[rev-vdW-DF2] TaCl adsorbed on Si-terminated TaSi2(10-12) precovered with 5.2 Cl per nm², A = 1.53 nm² (remark: the layer rearranges into a higher form than its reference, and a lower one may exist): minimum bond length from adsorbed-species tantalum to surface silicon = 2.46 Å, shortest Ta-Ta bond length at the adsorbate/surface interface = 2.98 Å, adsorbate Ta–Cl bond length = 2.30 Å